Simulation summary

Within transition-state theory on rev-vdW-DF2//r²SCAN+rVV10, bis(ethylcyclopentadienyl)ruthenium adsorbed on a full inhibitor layer of butanoic acid (bound by nPrCOOH + OH* → C4H7O2* + H2O; 0.7 per nm²) on methylated a-SiO2 slab modeling SiOCH, bearing 2.8 Si-CH3 groups and 1.4 OH groups per nm² (supercell area 1.45 nm², p_gas = 10 Pa) (remark: not checked against measurements; one patch of a glass that a learned potential made; the slab may have a lower form; with estimated vibrations) is found to have a log10 of the equilibrium fractional coverage by the intact molecule at 250 °C, ignoring reactions of -9.3.